We ran phonons alone in r²SCAN, at 300 K on orthorhombic palladium monosilicide and found that its r2SCAN electron mean free path at 300 K is 9.6 nm. We ran G0W0 with spin-orbit coupling on GaAl$_4$Sb$_5$ (#44) and found that its computed band gap is 1.57 eV. Measurements on Al0.8Ga0.2Sb (alloy, F-43m) find a band gap of 1.49 eV (300 K, cast ingot, p-type 8.6e17 to 2.8e18 cm-3, optical).